| formula | case | theory | Hirshfeld partial charge on the carbon bearing no hydrogen [e] |
|---|---|---|---|
| gaseous guan⁻ | singlet, anion of: the neutral radical of the N,N'-diisopropyl-2-dimethylamidoguanidinato ligand | ωB97X-D3(BJ) | 0.09 |